Simulation summary

LuF3 in Pm-3m, O_F, 1 out of 24 / optB88-vdW (remark: doubtful: it includes the strain energy of another functional's geometry) / substitution energy 4.05 eV
Pt5Zn4Ga in P4/mmm, (101)-oriented surface, 8.4 Å thick film / HSE06 hybrid DFT (remark: doubtful: the cells may differ in a second way, such as a distortion that only some of them made, so their differences needn't come from the stated change) / work function 4.86 eV